At the r2SCAN+rVV10 level, the (10-11) surface of thallium metal (Tl) (P63/mmc, no. 194) shows a workfunction of 3.8 eV. When Tl (hcp, P63/mmc) is measured, the work function is 3.76 eV (photoelectric).

According to DFT (r2SCAN), the (100) surface of Mn5Fe2 (C2/c) has a workfunction of 3.5 eV.

According to r2SCAN+rVV10, the (1 0 0) surface of La3Pd4Al7 (C2/m, no. 12) has a workfunction of 3.2 eV.

At the DFT (r2SCAN) level, the (0 0 1) surface of Ba9In4 (I4/m, no. 87) shows a workfunction of 2.5 eV.